Task: estimate the rev-vdW-DF2 result for MoS2 [P-62c].
Answer: barrier height for layer gliding 0.21 meV/Å² and interlayer slip barrier (harder-to-shear interface if there are two) 0.21 meV/Å²

Q: What does DFT-r2SCAN give for intermetallic LaIn2 (011) [Imma]?
A: The WF is 3.54 eV.

Q: What does r²SCAN+rVV10 give for Al7Sb2Te8 [P1]?
A: The crystallographic density Dx is 4.36 g cm⁻³, the E_hull (compound itself excluded from the hull) is 28 meV per atom and the cohesive energy is 3.47 eV/atom.

Task: estimate the r²SCAN+rVV10 result for the neutral Va_W defect in 2H-tungsten(IV) selenide [P63/mmc] (W-rich regime).
Answer: formation enthalpy 5.43 eV